Computed values

Si (silicon), Caᵢ, charge +1, spin 1/2, about C3v symmetry, nucleus: Si with 4 Si at 2.34 to 2.49 Å and 1 Ca at 2.81 Å, 2.81 Å from the atom with the most spin, mean of 3 alike | PBEsol on HSE06 geometries (remark: probably depends on the cell's size; the isotropic part lacks core polarization) | isotropic ²⁹Si hyperfine parameter A_iso: 2.16 MHz | ²⁹Si anisotropic hyperfine parameter b (with A∥ = a + 2b): -0.93 MHz